Calculated properties

- clean Co(0001) single-crystal surface, ordered monolayer of the alkyne C14H26 (R-C≡CH → RCC* + ½ H2, R = dodecyl), 4.76 molecules/nm², 1 per cell: BEEF-vdW on rev-vdW-DF2 geometries (remark: not checked against measurements; uncertain by about 0.2 μB) adsorption-induced change in the spin magnetic moment of the ferromagnetic slab -1.2 μB per molecule